compound & case & functional & remark & result \\
\hline
SiO$_{2}$ (amorphous, dried, strained and exposed Si, free OH: 1.4/nm²) & N atom (bonded to 2 C and Zr, and to Si of the surface; one of 2 alike) of intact adsorbed ZrCp(NMe2)3, coverage 0.69 per nm² & r2SCAN ΔSCF on r2SCAN+rVV10 geometries & not checked against measurements; one small patch, and a learned potential made the glass; the surface is metastable, as it has a lower form; partly dissociated, with a bond stretched by over 18%; at best metastable, as a reacted form is lower & shift in N 1s binding energy from N bonded to 2 C and Zr in gas-phase ZrCp(NMe2)3 (mean over 3 atoms) 2.22 eV; initial-state part of the N 1s shift (relative to N bonded to 2 C and Zr in gaseous ZrCp(NMe2)3, a mean over 3 such atoms) 2.76 eV; final-state (screening) part of the N 1s shift (relative to N bonded to 2 C and Zr in gaseous ZrCp(NMe2)3, a mean over 3 such atoms) -0.54 eV \\
amorphous Al$_{2}$O$_{3}$ layer between (001)-oriented TaN electrodes with an additional 4.8 oxygen atoms per square nanometre & N atom (bonded to 6 Ta at 2.19 to 2.29 Å; 3.1 Å from the defect's centre; 2.3 Å into the electrode from the electrode's outer plane) at an N vacancy (in the electrode's outer plane) in a stack & LAK ΔSCF on r2SCAN geometries & atoms' shifts narrowly missed their lab check; one small model of the interface; the stack has a lower, rebuilt form & change in the same atom's N 1s binding energy on introducing the defect -0.40 eV \\
SiO$_{2}$/Si$_{3}$N$_{4}$ & N atom (bonded to 2 Si at 1.61 Å with an angle of 122°; 3.3 Å from the defect's centre; 6.4 Å into the amorphous Si3N4 from the other interface) at interstitial Si (charge -2; 5.8 Å into the amorphous Si3N4 from the interface) in a stack & r2SCAN ΔSCF on HSE06 geometries & atoms' shifts narrowly missed their lab check; one small model of the interface; includes a wider rearrangement of the stack; a bond of the stack has broken & change in the same atom's N 1s binding energy on introducing the defect -3.34 eV \\
cuprite cuprous oxide & defect pair of a Cl-on-O substitution and a N-on-O substitution (ClO–NO), charge 0, atom: N with 5 Cu at 1.82 to 1.89 Å, part of the defect & HSE06 ΔSCF on r2SCAN geometries & such values missed their lab check & N 1s core-level shift with respect to N_O in the -1 charge state 1.42 eV \\
bare m-HfO$_{2}$($\bar{1}$11) surface & N atom (in C4H12HfN2; bonded to 2 C and Hf) of the adsorbed product of the step Hf(NMe2)3* → Hf(NMe2)2* + NMe2* (earlier: Hf(NMe2)4 dissociates at its bond to NMe2), coverage 0.76 per nm² & r2SCAN ΔSCF on r2SCAN+rVV10 geometries & not checked against measurements; the product may have lower forms & N 1s binding energy shift relative to N bonded to 2 C and one Hf in gas-phase TDMAH -0.21 eV; N 1s BE shift due to initial-state effects, relative to N with bonds to 2 C and Hf in Hf(NMe2)4 vapor 0.77 eV; screening contribution ΔE$_{scr}$ to the N 1s XPS shift from N with 2 C and one Hf as nearest neighbours in Hf(NMe2)4 vapour -0.98 eV \\
clean cubic TaN(100) in a distorted geometry & N atom (bonded to 2 C and Zr, and to Ta of the surface; N-C 1.47 to 1.48 Å, N-Zr 2.33 Å, N-surface Ta 2.33 Å; one of 2 alike) of intact adsorbed Zr(NEtMe)4, coverage 0.65 per nm² & PBEsol ΔSCF on r2SCAN+rVV10 geometries & not checked against measurements; the thin slab distorts; the surface is metastable, as it has a lower form; the slab is probably too thin, so it may be 0.4 eV off; the hole is probably overscreened in this small cell & core-level N 1s binding-energy shift (relative to N bonded to 2 C and Zr in gaseous Zr(NEtMe)4, after adding the adsorbate-free surface's work function) -0.22 eV \\
ZnO(0001) (wurtzite, hydroxylated, 5.6 bridging OH/nm²) & N atom (in C8H21N2Sn; bonded to 2 C and Sn, and to Zn of the surface; one of 2 alike) of the adsorbed product of the step O-H* + Sn(tBu)(NMe2)3 → O-Sn(tBu)(NMe2)2* + HNMe2, coverage 0.92 per nm² & r2SCAN ΔSCF on r2SCAN+rVV10 geometries & not checked against measurements; the slab has an unscreened polarization field; the product may have lower forms & core-level N 1s binding-energy shift (relative to N bonded to 2 C and Sn in gaseous Sn(tBu)(NMe2)3) -1.71 eV; initial-state part of the N 1s shift (relative to N bonded to 2 C and Sn in gaseous Sn(tBu)(NMe2)3) -0.37 eV; final-state (screening) part of the N 1s shift (relative to N bonded to 2 C and Sn in gaseous Sn(tBu)(NMe2)3) -1.34 eV \\
wurtzite aluminum nitride & defect pair of a B-on-Al substitution and an Y-on-Al substitution (BAl–YAl), charge 0, atom: N with 1 B at 1.47 Å, 2 Al at 1.89 Å and 1 Y at 2.21 Å, 1.5 Å from the defect & PBEsol ΔSCF on r2SCAN geometries & such values missed their lab check & N 1s core-level shift relative to the perfect crystal 0.08 eV \\
(0001) surface of β-Si$_{3}$N$_{4}$ with NH$_{2}$ and NH coverages of 6.0 and 6.0 nm⁻² & N atom (in C12H29N3Ta; bonded to C and Ta) of the adsorbed product of the step N-H* + Ta(NtBu)(NEt2)3 → N-Ta(NtBu)(NEt2)2* + HNEt2, coverage 0.67 per nm² & PBEsol ΔSCF on r2SCAN+rVV10 geometries & not checked against measurements; the product may have lower forms & core-level N 1s binding-energy shift (relative to N bonded to C and Ta in gaseous Ta(NtBu)(NEt2)3) -0.80 eV \\
pristine NiSi(010) in the Pnma setting with b as the smallest lattice parameter & N atom (in C2H6N; bonded to 2 C, and to Si and Ni of the surface) of reacted Ta(NMe2)5 (split into C8H24N4Ta (on Ni and Si) and C2H6N (on Ni and Si)), coverage 0.44 per nm² & RPBE ΔSCF on r2SCAN+rVV10 geometries & not checked against measurements; the thin slab distorts; the surface is metastable, as it has a lower form; other products may be lower & core-level N 1s binding-energy shift (relative to N bonded to 2 C and Ta in gaseous Ta(NMe2)5, a mean over 5 such atoms, after adding the adsorbate-free surface's work function) 0.63 eV \\
clean GaAs(110) surface & N atom (in FN; bonded to F, and to As and Ga of the surface) of reacted NF3 (split into FN (on As and Ga) and 2 × F (on Ga)), coverage 0.74 per nm² & HSE06 ΔSCF on r2SCAN+rVV10 geometries & not checked against measurements; other products may be lower; less sure, as electrons probably drifted into a level that the hole pulls down & shift in N 1s core ionisation energy relative to nitrogen attached to 3 F in NF$_{3}$ gas -10.31 eV \\
coherently strained Al$_{0.25}$Ga$_{0.75}$N on GaN(0001) & N atom (bonded to 3 Ga at 1.91 to 1.95 Å and 1 Al at 1.92 Å; 2.3 Å from the defect's centre; 6.1 Å into the Al0.25Ga0.75N from the interface at the Ga face (0001) of GaN) at interstitial H (charge -1; 4.8 Å into the Al0.25Ga0.75N from the interface at the Ga face (0001) of GaN) in a stack & HSE06 ΔSCF & atoms' shifts narrowly missed their lab check; one small model of the interface; the alloy is an ordered stand-in; includes this model's interface dipole & N 1s XPS peak shift towards higher binding energy from the mean peak position inside defect-free GaN -0.66 eV \\